4H-carborundum, substitutional iridium on the silicon site (Ir_Si), 4H polytype, charge -2, spin 3/2, on the hexagonal site of Si, about C3v symmetry, nucleus: C with 3 Si at 1.82 to 1.83 Å and 1 Ir at 2.08 Å, 2.08 Å from the atom with the most spin
functional: HSE06
isotropic ¹³C hyperfine coupling a: 3.60 MHz
axial ¹³C hyperfine coupling b (A∥ = a + 2b): 2.60 MHz
net spin on the atom (in its Voronoi cell): 0.148 electrons
net s spin on the atom (in its PAW sphere): 0.003 electrons
net p spin on the atom (in its PAW sphere): 0.044 electrons

cubic diamond (carbon), magnesium–carbon complex (Mg_C–C_i), charge -1, spin 1/2, about Cs symmetry, nucleus: C with 4 C at 1.38 to 1.55 Å, 1.38 Å from the atom with the most spin
functional: r2SCAN on HSE06 geometries
remark: in a test radical the isotropic part was over 25% off the all-electron value
isotropic ¹³C hyperfine coupling a: -26.2 MHz
axial ¹³C hyperfine coupling b (A∥ = a + 2b): -1.60 MHz